Crystal & Space group & System & Theory & Remark & Result \\
\hline
cassiterite (stannic oxide) & - & Br$_{O}$ center, under the most favourable growth conditions for the dopant, Δμ_Br = -1.25 eV and Δμ_O = -2.81 eV relative to the elemental phases & r2SCAN with HSE06 band edges + a hydrogenic model with r2SCAN's band mass & not converged with the cell's size; not checked against measurements & defect formation energy at the valence band maximum (q = 0) 4.07 eV \\
amorphous Ga-Zn oxide (Ga:Zn = 1:5) & - & O atom (bonded to 3 Zn; 3.86 Å from the defect) at interstitial H (charge +1; as a hydroxyl; nearest metals Zn at 2.6 Å, Zn at 2.7 Å, Zn at 2.8 Å, Zn at 3.0 Å and Zn at 3.0 Å) & r2SCAN & not checked against measurements; a learned potential made the glass; includes a lasting rearrangement of the glass; without the cell's charged background, about 0.2 eV higher per unit of positive charge; with the core hole its sign may differ & initial-state O 1s core-level binding energy shift relative to the O average in the defect-free film -0.30 eV; initial-state oxygen 1s core-electron binding energy minus that of the same atom without the defect -0.09 eV \\
aqueous [Ga(C$_2$H$_6$O$_7$P$_2$)(H$_2$O)$_4$]⁺ ion & - & octahedral, singlet, ligand bound by 2 phosphoryl O, protonated at alcohol O and phosphoryl O ×2; ligand, in any protonation state: 1-hydroxyethane-1,1-diphosphonate & B3LYP-D4/C-PCM with 12 explicit outer waters & - & mean Ga–O_phosphoryl distance 1.968 Å; mean Ga–O(aqua) distance 2.016 Å; number of hydrogen bonds accepted from the solute by outer-shell water molecules 8; number of H-bonds accepted by the solute from the outer waters 4 \\
Si(100)-(2×1) with H-Si-Si-H surface dimers & - & reaction Si-H* + MoOCl4 → Si-MoOCl3* + HCl (ligand exchange on a hydrogen-ended surface), surface supercell of 1.18 nm² & rev-vdW-DF2//r2SCAN+rVV10 & not checked against measurements; a higher saddle may lie on the way; a more strongly bound state lies off this path; the path was followed in a higher electronic state & E$_a$ (relative to the adsorbed state) 1.06 eV; effective energy barrier including the desorption step (largest climb from any state to any later state) 1.06 eV \\
gas-phase reaction Al(C2H5)2(MeCp) → Al(C2H5)2 + MeCp & - & - & a collision-limit estimate on ωB97M(2)//PBE0-D3(BJ) with Lindemann falloff & not checked against measurements & common logarithm of an upper bound to k in s⁻¹ at 300 °C, N$_2$ bath gas at 100 Pa -10.3 \\
clean tungsten (110) surface & - & reaction MoOF4 → MoF4* + O*, 1.13 nm² periodic slab, gas held at 10 Pa & transition-state theory on r2SCAN+rVV10 & this method missed its lab check on sticking probabilities; a higher saddle may lie on the way; a structure isn't fully relaxed & common logarithm of the rate coefficient for the reverse process (per second) at 250 °C 4.3 \\
the gas-phase dissociative ionization e⁻ + Ru(CO)3(PF3) → Ru(CO)3⁺ + PF3 + 2 e⁻ & - & - & PBE0-D3(BJ)//ωB97X-D3(BJ) & not checked against measurements & thermochemical reaction threshold ΔE(0 K) 9.22 eV \\
gas-phase ion-pair formation e⁻ + Me2NNH2 → CH3N(CH2)NH2⁺ + H⁻ + e⁻ & - & parent molecule: 1,1-dimethylhydrazine & B2GP-PLYP-D3(BJ)//ωB97X-D3(BJ) & not checked against measurements & thermochemical reaction threshold ΔE(0 K) 8.89 eV \\
gas-phase dissociative ionization e⁻ + SiH3(dmp) → SiH3 + dmp⁺ (rearranged) + 2 e⁻ & - & dmp: 3-dimethylaminopropyl & PBE0-D3(BJ)//ωB97X-D3(BJ) & not checked against measurements & thermochemical reaction threshold ΔE(0 K) 8.56 eV \\
pentamolybdenum trisilicide (Mo$_5$Si$_3$) & I4/mcm, #140 & (110)-oriented surface, outer planes as cut: Si/Mo2/Si2/Mo2 at depths of 0.0/0.1/1.1/2.1 Å, axes: 9.7 × 9.7 × 4.9 Å & RPBE//rev-vdW-DF2 & not checked against measurements & γ$_{surf}$ (at mid-range chemical potentials) 2.40 J/m2 \\
cleavage of the CuF–OH bond in gas-phase CuF(OH) & - & - & ωB97M-V//ωB97X-D3(BJ) & not checked against measurements; the double hybrid and the other functionals disagree & bond dissociation energy at 0 K 2.80 eV \\
CH$_4$ on amorphous SiO$_2$ with 4.1 OH/nm² & - & molecular adsorption, coverage 0.69 nm⁻² & CCSD(T)-corrected RPA+rSE//r2SCAN+rVV10 & this method missed its lab check; one small patch, and a learned potential made the glass; the surface is metastable, as it has a lower form & electronic adsorption energy ΔE$_{ads}$, exothermic negative -0.18 eV \\
MgCl2(10-14) & - & ligand transfer Cl* + Hacac → acac* + HCl, which hands acac to a top Mg atom (originally bonded to 5 Cl), 1.56 nm² cell & HSE06-D3(BJ)//r2SCAN+rVV10 & r2SCAN+rVV10 missed its lab check on barriers; a higher saddle may lie on the way; a lower path may exist; the saddle may be that of another motion & activation energy E$_a$, referenced to the adsorbed state 1.62 eV; ΔE$_{TS}$ (relative to the separated reactants) 0.38 eV; reverse barrier height referenced to the adsorbed products 0.13 eV \\
bare Co(0001) & - & surface Co atom (bonded to 9 Co, and to 2 C and Mo of the adsorbate; 0.2 Å above the adsorbate-free surface's top heavy atom) beside intact adsorbed Mo(CO)6, coverage 1.19 per nm² & RPBE ΔSCF on r2SCAN+rVV10 geometries & its lab check passed, but had no case like this; at best metastable, as a reacted form is lower; about the mean of a spin-split line & Co 2p3/2 BE shift from the substrate signal -0.08 eV \\
non-defect Ge–Ge bond near the interface of Ge(001) covered by GeO$_2$ & - & 1.1 Å into the Ge from interface 1, total charge 0, reaction: among the atoms of Ge-Ge + NH3, a step that breaks Ge-Ge, Ge-Ge, Ge-N and N-H and forms Ge-H, Ge-N and Ge-H & r2SCAN+rVV10 & one path at one site in one model; not checked against measurements & initial-state energy on the reaction path, measured from the bare neutral site and isolated NH$_3$ -0.48 eV; relative energy of the final state (zero: separated neutral site and NH$_3$ gas molecule) 2.12 eV \\
Cl substituting for Si at the coincidence interface of tetragonal MoSi2(110) with Ti(0001) & - & minimum-energy site, one solute / 0.71 nm², 4:9 surface supercell match, θ = 0.1°, Ti strains 2.8% and 2.5% & r2SCAN & an idealized interface, with no sites tried inside the Ti; a lower structure may exist; a lower, rearranged form isn't counted & r$_{min}$(Cl–Ti) measured from the solute 2.37 Å; r$_{min}$(Cl–Mo) measured from the solute 2.47 Å; r$_{min}$(Cl–Si) measured from the solute 2.53 Å; Hirshfeld magnetic moment on the Cl solute atom 0.00 Bohr magnetons; Voronoi volume V$_V$ of solute Cl 14.8 Å³ \\
amorphous HfO2 with 6.7 OH per nm² & - & reaction O-H* + benzaldehyde → O-(benzaldehyde·H)*, 1.19 nm² cell & r2SCAN+rVV10 & this method missed its lab check on barriers; one patch of a glass that a learned potential made & activation energy E$_a$ referenced to the adsorbed state 1.05 eV; saddle-point energy relative to the isolated reactants -0.36 eV \\
*TiBr$_3$ → *TiBr$_2$ + *Br on C54-TiSi$_2$(111) (Si-terminated) & - & - & rev-vdW-DF2 & - & Ti–Br distance in the transition state, breaking bond 3.10 Å; magnitude of the imaginary vibrational wavenumber at the saddle point, slab kept rigid 19 cm⁻¹; q$_{ads}$(TS), net Bader charge -0.34 e; ZPVE correction to the forward barrier height 0.00 eV \\
first intermediate in the aqueous cleavage of the Si-Si bond of SiF-Si under the dimer of a nine-atom cage cut from Si(100) and capped with H (a cluster model of silicon) by OH⁻ & - & 3 further explicit waters, etchant at 1 mol/L, associative path; at this point: adduct & B3LYP-D4/C-PCM & - & d(Si–Si) for the bond to the leaving group 2.471 Å; internuclear separation R(Si–O) of the new bond 1.716 Å; entering group–reaction centre–leaving group bond angle 89 degrees \\
In-Ga-Zn oxide (amorphous, 5:1:6 metal atomic ratio) & - & O atom (bonded to 2 In and 1 Zn; 2.86 Å from the defect) at interstitial H (charge +1; as a hydroxyl; nearest metals Zn at 2.3 Å, Zn at 2.5 Å, In at 2.5 Å, In at 2.7 Å and In at 2.9 Å) & LAK on r2SCAN geometries & such values missed their lab check; a learned potential made the glass & C_Q(¹⁷O) 4.28 MHz \\
Cl-terminated Si(001)-(2×1) with a subsurface C neighbour (one atom, just below the reaction site) & - & reaction GeH4(g) + Cl* → H* + GeH3Cl(g) (exchange with a surface group; the two bonds swap partners) at a surface Si atom, surface supercell of 2.36 nm² & r2SCAN+rVV10 & - & transition-state interatomic distance of the H–Si bond made in the reaction 1.58 Å; transition-state interatomic distance of the Ge–Cl bond made in the reaction 2.57 Å; transition-state interatomic distance of the H–Ge bond broken in the reaction 1.89 Å; transition-state interatomic distance of the Si–Cl bond broken in the reaction 2.44 Å; lower bound on the magnitude of the imaginary frequency at the transition state 262 cm⁻¹ \\
In-Ga-Zn oxide (amorphous, 2:1:3 metal atomic ratio) & - & Zn atom (neighbours O at 1.93, 1.94, 2.11 and 2.17 Å; H at 2.05 Å; nearest metal Zn at 2.87 Å; 2.05 Å from the defect) at interstitial H (charge 0; as H on metal; nearest metals Zn at 1.7 Å, Zn at 1.8 Å, Zn at 2.1 Å, Zn at 3.5 Å and Ga at 3.5 Å) & HSE06 on r2SCAN geometries & a learned potential made the glass; the structure isn't a minimum in HSE06; the isotropic part lacks core polarization; this form is never the stable one in HSE06 & contact hyperfine coupling to the Zn-67 nucleus -18.2 MHz; principal ⁶⁷Zn HFCC (smallest in magnitude) -12.7 MHz; intermediate-magnitude principal component of the zinc-67 hyperfine interaction -20.3 MHz; ⁶⁷Zn hyperfine coupling A$_{zz}$ (largest-magnitude principal value) -21.5 MHz \\
In-Ga-Zn oxide (amorphous, 2:1:1 metal atomic ratio) & - & O atom (bonded to 2 In and 2 Zn; 2.56 Å from the defect) at an O vacancy holding two H (charge +2; as one H on metal and a hydroxyl; the missing O was bonded to 1 In, 1 Ga and 2 Zn; nearest metals In at 1.8 Å, Zn at 2.0 Å, Zn at 2.2 Å, Ga at 2.4 Å and Zn at 3.6 Å) & r2SCAN & such values missed their lab check; a learned potential made the glass & C_Q(¹⁷O) 3.24 MHz; EFG asymmetry parameter η 0.38 \\
amorphous InGaZnO4 of low density (5.24 g/cm³) & - & H atom (of a hydroxyl; nearest O at 0.974 and 1.96 Å; its O has Ga at 2.00 Å (which has 5 O), In at 2.16 Å (5 O)) at interstitial H (charge -1; as a hydroxyl; nearest metals Ga at 2.5 Å, Ga at 2.7 Å, In at 2.7 Å, Ga at 3.3 Å and Zn at 3.3 Å) & r2SCAN & such values missed their lab check, which had only other elements; a learned potential made the glass; metals trap two of the electrons, and in HSE06 such forms are almost never as stable as charge +1; includes a lasting rearrangement of the glass & C_Q(²H) 0.265 MHz; EFG asymmetry parameter η 0.06 \\